Simulation summary

Within revTPSS, AlBNAs (R3m) (external pressure of 2 GPa) is found to have a computed band gap of 0.00 eV.